Calculated properties

Task: estimate the SevenNet-0 (machine-learned potential) result for Sc<sub>2</sub>InAl<sub>3</sub>Cd<sub>3</sub>O<sub>12</sub> in Cm.
Answer: shear modulus (Hill average) 36.94 GPa, Young's modulus (Hill average) 102.5 GPa, Poisson's ratio (Hill average) 0.387, longitudinal speed of sound in a polycrystal 6.202 km/s, transverse speed of sound in a polycrystal 2.665 km/s and elastic Debye temperature 387.5 K

Q: What does PET-OMat-S (machine-learned potential) give for CsPbBrCl<sub>2</sub> perovskite in P4/mmm?
A: The shear modulus (Hill average) is 8.80 GPa, the Young's modulus (Hill average) is 23.09 GPa, the elastic constant C11 is 47.85 GPa, the elastic constant C12 is 8.19 GPa, the elastic constant C13 is 7.01 GPa and the elastic constant C33 is 44.67 GPa.